Simulation summary

Task: estimate the r2SCAN meta-GGA result for MgZrRuAu (P4mm).
Answer: ab-plane ρ × λ 17.64 10⁻¹⁶ Ω m² and c-axis resistivity scaling figure of merit (ρ_0λ) 8.814 10⁻¹⁶ Ω m²

Q: What does DFT (PBEsol) give for hcp Al (P63/mmc)?
A: The ab-plane ρ × λ is 4.941 10⁻¹⁶ Ω m², the c-axis resistivity scaling figure of merit (ρ_0λ) is 4.437 10⁻¹⁶ Ω m² and the energy relative to fcc is 36.05 meV atom⁻¹.

Q: What does DFT (PBEsol) give for Ta4WTi (P4/mmm)?
A: The ab-plane ρ × λ is 4.610 10⁻¹⁶ Ω m², the c-axis resistivity scaling figure of merit (ρ_0λ) is 7.299 10⁻¹⁶ Ω m², the VRH Poisson's ratio is 0.381, the polycrystalline longitudinal elastic wave velocity v_l is 4.179 km s⁻¹, the polycrystalline shear wave velocity is 1.835 km s⁻¹ and the Debye temperature Θ_D from the average sound velocity is 239.7 K.

Q: What does r2SCAN-L give for AlB (R-3m)?
A: The ab-plane ρ × λ is 7.315 10⁻¹⁶ Ω m² and the c-axis resistivity scaling figure of merit (ρ_0λ) is 8.348 10⁻¹⁶ Ω m².

Task: estimate the PBEsol+D3(BJ) result for In (I4/mmm) (-1% uniaxial strain along [001]).
Answer: ab-plane ρ × λ 6.598 10⁻¹⁶ Ω m² and c-axis resistivity scaling figure of merit (ρ_0λ) 6.230 10⁻¹⁶ Ω m²

Q: What does r2SCAN meta-GGA give for Y2NO (R-3m) (with the lattice vectors of Sc2NO)?
A: The ab-plane ρ × λ is 10.81 10⁻¹⁶ Ω m² and the c-axis resistivity scaling figure of merit (ρ_0λ) is 10.64 10⁻¹⁶ Ω m².

Q: What does r2SCAN meta-GGA give for V2AlC (R3m)?
A: The ab-plane ρ × λ is 8.275 10⁻¹⁶ Ω m², the c-axis resistivity scaling figure of merit (ρ_0λ) is 31.82 10⁻¹⁶ Ω m² and the ΔE (vs. P63/mmc phase) is 15.82 meV atom⁻¹.

Task: estimate the DFT (PBEsol) result for Pd5In (R32).
Answer: ab-plane ρ × λ 9.003 10⁻¹⁶ Ω m², c-axis resistivity scaling figure of merit (ρ_0λ) 18.48 10⁻¹⁶ Ω m², VRH Poisson's ratio 0.367, polycrystalline longitudinal elastic wave velocity v_l 4.651 km s⁻¹, polycrystalline shear wave velocity 2.130 km s⁻¹ and Debye temperature Θ_D from the average sound velocity 288.1 K

Task: estimate the BLYP result for SrMg2Y (P4/mmm).
Answer: ab-plane ρ × λ 15.55 10⁻¹⁶ Ω m² and c-axis resistivity scaling figure of merit (ρ_0λ) 29.03 10⁻¹⁶ Ω m²

Q: What does r2SCAN meta-GGA give for V2AuCu (P4/mmm)?
A: The ab-plane ρ × λ is 5.942 10⁻¹⁶ Ω m² and the c-axis resistivity scaling figure of merit (ρ_0λ) is 15.78 10⁻¹⁶ Ω m².

Task: estimate the r2SCAN meta-GGA result for Ir3Pt (P4/mmm).
Answer: ab-plane ρ × λ 4.263 10⁻¹⁶ Ω m² and c-axis resistivity scaling figure of merit (ρ_0λ) 6.406 10⁻¹⁶ Ω m²

Q: What does r2SCAN meta-GGA give for TiAuSi2 (P4/mmm)?
A: The ab-plane ρ × λ is 11.93 10⁻¹⁶ Ω m² and the c-axis resistivity scaling figure of merit (ρ_0λ) is 10.13 10⁻¹⁶ Ω m².